First-principles data

periodic bulk crystal of FeCl2 [C2/m], etch reaction FeCl2(s) + TMEDA(g) → FeCl2(TMEDA)(g) (TMEDA = tetramethylethylenediamine) by RPBE//r²SCAN+rVV10 (remark: only r2SCAN+rVV10 has a lab check's verdict) => overall reaction energy per atom removed -0.64 eV
fluorinated bixbyite Y2O3(111) with 3.1 F/nm², reaction Y* + 3 F* + HNMe2(g) → Y vacancy + YF2(NMe2)(g) + HF(g) at a top Y atom (originally bonded to 3 O and 3 F), cell area 1.94 nm² by HSE06-D3(BJ)//r²SCAN+rVV10 (remark: r2SCAN+rVV10 missed its lab check on which materials etch) => overall reaction energy per atom removed 9.86 eV
HfF4(-111), reaction Hf* + 4 F* + 4 Hhfac(g) → Hf vacancy + Hf(hfac)4(g) + 4 HF(g) at a top Hf atom (originally bonded to 6 F), cell area 1.78 nm² by r²SCAN+rVV10 (remark: this method missed its lab check on which materials etch) => overall reaction energy per atom removed 2.23 eV
clean CoO(100), reaction Co* + 2 HCl(g) + NH3(g) → Co vacancy holding 2 H + CoCl2(NH3)(g) at a top Co atom (originally bonded to 5 O), cell area 1.42 nm² by rev-vdW-DF2//r²SCAN+rVV10 (remark: not checked against measurements; a structure isn't fully relaxed; its electronic state is in doubt) => overall reaction energy per atom removed -1.68 eV
CuCl2(001), reaction Cu* + 2 Cl* + 2 HNMe2(g) → Cu vacancy + Cu(NMe2)2(g) + 2 HCl(g) at a top Cu atom (originally bonded to 4 Cl), cell area 1.67 nm² by rev-vdW-DF2//r²SCAN+rVV10 (remark: r2SCAN+rVV10 missed its lab check on which materials etch; a lower magnetic state may exist; its electronic state is in doubt) => overall reaction energy per atom removed 3.66 eV
GaF3(01-12) (5-fold-coordinated site), reaction Ga* + 3 F* + 2 H2O(g) → Ga vacancy + GaF(OH)2(g) + 2 HF(g) at a top Ga atom (originally bonded to 5 F), cell area 2.01 nm² by r²SCAN+rVV10 (remark: this method missed its lab check on which materials etch) => overall reaction energy per atom removed 5.14 eV
LaCl3(10-10), reaction La* + 3 Cl* + 3 Hacnac(g) → La vacancy + La(acnac)3(g) + 3 HCl(g) (acnac = 4-iminopent-2-en-2-olate) at a top La atom (originally bonded to 8 Cl), cell area 1.96 nm² by HSE06-D3(BJ)//r²SCAN+rVV10 (remark: r2SCAN+rVV10 missed its lab check on which materials etch) => overall reaction energy per atom removed 5.47 eV
NiCl2(10-14), reaction Ni* + 2 Cl* + 2 CH3COOH(g) → Ni vacancy + Ni(CH3COO)2(g) + 2 HCl(g) at a top Ni atom (originally bonded to 5 Cl), cell area 1.44 nm² by r²SCAN+rVV10 (remark: this method missed its lab check on which materials etch; a structure isn't fully relaxed; another spin state is close in energy) => overall reaction energy per atom removed 3.59 eV
SnF4(001), reaction Sn* + 4 F* + 2 CH3SH(g) → Sn vacancy + SnF2(SCH3)2(g) + 2 HF(g) at a top Sn atom (originally bonded to 6 F), 1.65 nm² cell by HSE06-D3(BJ)//r²SCAN+rVV10 (remark: r2SCAN+rVV10 missed its lab check on which materials etch) => overall reaction energy per atom removed 3.30 eV
bulk Al2O3 [R-3c], etch reaction 1/2 Al2O3(s) + 3 HCl(g) + 2 N2H4(g) → AlCl3(N2H4)2(g) + 1.5 H2O(g) by RPBE//r²SCAN+rVV10 (remark: only r2SCAN+rVV10 has a lab check's verdict) => overall reaction energy per atom removed -1.54 eV
crystalline W [Im-3m], etch reaction W(s) + 5 CO(g) → W(CO)5(g) by r²SCAN+rVV10 (remark: not checked against measurements) => overall reaction energy per atom removed -2.94 eV
LiF(100), reaction Li* + F* + N2H4(g) → Li vacancy + LiF(N2H4)(g) at a top Li atom (originally bonded to 5 F), cell area 1.18 nm² by RPBE//r²SCAN+rVV10 (remark: not checked against measurements) => overall reaction energy per atom removed 2.39 eV